Within r²SCAN, a Ga atom (neighbours O at 1.85, 1.88, 1.89 and 2.05 Å; nearest metal Ga at 2.71 Å; 1.48 Å from the defect) at an O vacancy (charge +1; the missing O was bonded to 3 Ga; nearest metals Ga at 1.5 Å, Ga at 1.9 Å, Ga at 2.1 Å, Ga at 3.2 Å and Ga at 3.5 Å) in amorphous indium gallium oxide with an atomic In:Ga ratio of 1:5 (remark: not checked against measurements; a learned potential made the glass; this method's Ga and In couplings were 30 to 70% too small in two measured radicals; the isotropic part lacks core polarization; this form is never the stable one in HSE06) is found to have an isotropic hyperfine parameter for ⁶⁹Ga of 356 MHz, a ⁶⁹Ga principal HFCC (smallest in magnitude) of 332 MHz, a ⁶⁹Ga hyperfine coupling Ayy (intermediate-magnitude principal value) of 336 MHz and a largest-magnitude principal value of the ⁶⁹Ga hyperfine tensor of 399 MHz.
An In atom (bonded to 4 O and 1 H; to 5 O without the defect; 1.99 Å from the defect) at an O vacancy holding one H (charge -1; as H on metal; the missing O was bonded to 3 In; nearest metals In at 1.9 Å, In at 2.0 Å, In at 2.4 Å, In at 2.7 Å and Zn at 4.0 Å) in amorphous indium zinc oxide with an atomic In:Zn ratio of 5:1 was studied in LAK on r2SCAN geometries (remark: such values missed their lab check, which had only other elements; a learned potential made the glass; the structure isn't a minimum in HSE06; it may ionize in a larger cell; metals trap two of the electrons, and in HSE06 such forms are almost never as stable as charge +1), where its ¹¹⁵In quadrupole coupling C_Q (eQV_zz/h) equals 188 MHz.